1. monolayer CuAlP2Se6 with a CuInP2S6-type structure, uniform polarization reversal at fixed lattice, starting with the dipole pointing up, s is the path length over all atoms: r²SCAN+rVV10 (remark: not checked against measurements) vacuum-to-vacuum electrostatic potential step (top minus bottom, s = 0.25 Å) 0.45 V, vacuum-to-vacuum electrostatic potential step (top minus bottom, s = 0.5 Å) 0.36 V, vacuum-to-vacuum electrostatic potential step (top minus bottom, s = 0.76 Å) 0.24 V, vacuum-to-vacuum electrostatic potential step (top minus bottom, s = 1.01 Å) 0.12 V, vacuum-to-vacuum electrostatic potential step (top minus bottom, s = 1.27 Å) 0.00 V